At the LDA level, a film with its surfaces parallel to the (10-10) planes of Mg2Ir3Sb (thickness t ≈ 8 Å (ordered-cell indices), Cd substitution at the outermost Mg sites) shows an electron work function of 4.91 eV.
At the HSE06 level, an Al_{Ge} center in TiGeSi2O8 (Pm, monoclinic) (1 of 4 replaced) shows a theoretical largest spacing between adjacent energy levels near the Fermi level of 2.874 eV and a theoretical HOMO-LUMO energy gap ΔE_HL of 0.000 eV.
At the r²SCAN level, a La_{i}⁰ center in La2ScRh4P3 (P-4m2, tetragonal) (30-site supercell, all Δμ = 0 relative to the elemental phases) shows an E_form of 4.67 eV.
At the HSE06 level, a neutral C interstitial in LaSc2NO2 (P-3m1) (54-atom cell, from the pure elements) (remark: doubtful: it includes the strain energy of another functional's geometry) shows an E_form of 3.74 eV.
According to r²SCAN, inverse perovskite Ba3PbO (Pm-3m) has a longitudinal acoustic velocity (polycrystalline average) of 3.433 km s⁻¹, a transverse elastic wave velocity in the polycrystal of 2.065 km s⁻¹ and an elastic-constant Debye temperature T_D of 211.9 K.
At the N12 level, a V_{O}⁰ center in Ra2IrNiO6 (Fm-3m, cubic) (calculated in a cell of 30 atoms) (remark: doubtful: the moment doesn't fit the electron count, so bands are partly filled on this k-mesh) shows a cell spin magnetic moment of 6.179 Bohr magnetons and a maximum local spin moment of 1.261 Bohr magnetons.
According to vdW-DF-cx, Ca3MgS2O2 (Cmmm, orthorhombic) has a V/N of 17.8 Å³ per atom.
According to MS0, the (100) facet of ordered MgSe0.8Te0.2 (I-4m2, tetragonal) (film 4.3 angstroms in thickness) (remark: doubtful: it includes the strain energy of another functional's geometry) has a surface formation energy of 0.42 J/m2.
At the PBEsol+SOC level, the (100) surface of NpPd2Ge2 (I4/mmm) (4.1 Å film) shows a net spin moment of 0.76 μ_B/atom.
At the PBEsol level, BaGe7P12 (R-3, rhombohedral) shows a C13 of 18.67 GPa, a C33 of 86.40 GPa, a C44 of 28.59 GPa and a ν (Hill average) of 0.198.
According to BLYP, the (10-10) facet of LaScPd2Ga2 (P-3m1, trigonal) (film 7.7 angstroms in thickness) has an electron work function of 3.37 eV.
According to HSEsol, the (100) facet of Bf-TiB (film 4.9 angstroms in thickness) has a DOS within ~0.2 eV of E_F of 0.525 states/eV per atom.